Computed values

La3Bi5O12 (I213) by r2SCAN+U => magnetic moment per atom 0.00 μ_B/atom
tetragonal TiSrO₃ (I4/mcm) by DFT-r2SCAN => ε_∞ (r2SCAN) 5.63 [experiment: TiSrO3 (Pm-3m): electronic permittivity 6.1 (refractive index squared)]